Computed values

[hybrid DFT (HSE06)] V_Si near the interface of SiO2 on polar 4H-SiC surfaces (interface model 4), SiC side of interface 2 between C-face 4H-SiC(000-1) and SiO2, depth 6.4 Å, site with bonds to 4 C (remark: one site in one model; the defect moves or rebonds away from this site; this method missed its lab check): transition level above valence band of 4H-SiC (+2/+1) = 1.24 eV, transition level below conduction band of 4H-SiC (+2/+1) = 1.89 eV, transition level above valence band of amorphous SiO2 (+2/+1) = 3.78 eV, transition level below conduction band of amorphous SiO2 (+2/+1) = 3.69 eV